DFT results

Q: What does HSE06 hybrid DFT give for TiPt5 (space group Cmmm)?
A: The formation energy from the elements is -0.73 eV/atom.

Task: estimate the MACE-MPA-0 (machine-learned potential) result for CaAu2Ge2 (space group I4/mmm).
Answer: formation energy from the elements -0.44 eV/atom

Q: What does optB88-vdW give for ScAsSe3 (space group P21/m) (remark: doubtful: it includes the strain energy of another functional's geometry)?
A: The formation energy from the elements is -0.91 eV/atom.

Q: What does HSE06 hybrid DFT give for CaRhSi (space group P4/nmm)?
A: The formation energy from the elements is -0.95 eV/atom.

Q: What does PET-OMAD-S (machine-learned potential) give for In4Bi3P (space group P-43m)?
A: The formation energy from the elements is 0.03 eV/atom.

Task: estimate the r2SCAN meta-GGA result for CsLiS (space group P-6m2).
Answer: formation energy from the elements -1.33 eV/atom

Task: estimate the PET-MAD-S 1.6 (machine-learned potential) result for AgBiF4 (space group I41/amd).
Answer: formation energy from the elements -2.15 eV/atom

Q: What does HSE06 hybrid DFT give for Nb2PbC (space group P63/mmc)?
A: The formation energy from the elements is -0.41 eV/atom.